Simulation summary

Task: estimate the rev-vdW-DF2 result for MoI adsorbed on Mo(110) precovered with 10.7 N per nm² (1.12 nm² cell) (remark: the layer rearranges into a lower form than its reference).
Answer: shortest bond from adsorbate Mo to surface Mo 2.72 Å and Mo-I bond length within the adsorbate 2.62 Å